DFT results

PBEsol predicts that tetragonal LaRuIrSi$_2$ (I$\bar{4}$m2, #119) has a B$_0$ of 153 GPa.
r²SCAN gives wurtzite-derived beryllium silicon nitride(100) (atoms: as cut) an ionisation potential from a semi-local functional of 6.64 eV and an electron affinity at the semilocal level of 0.84 eV.